triclinic Pt4Cu5Al (P-1, no. 2), (001) slab, 11.5 Å slab by HSEsol (remark: doubtful: it includes the strain energy of another functional's geometry) => surface formation energy 2.04 J/m^2
monoclinic Pb7S3Se4 (C2/m, no. 12), (110) slab, 8.3 Å slab by PET-OMAD-S (machine-learned potential) => surface formation energy 0.41 J/m^2
monoclinic Sr2Pt2In (C2/c, no. 15), (100) slab, 9.9 Å slab by MACE-MPA-0 (machine-learned potential) => surface formation energy 0.67 J/m^2
cubic lanthanum monoxide (I-43m, no. 217), (001) slab, 11.1 Å slab by HSEsol (remark: doubtful: it includes the strain energy of another functional's geometry) => surface formation energy 0.59 J/m^2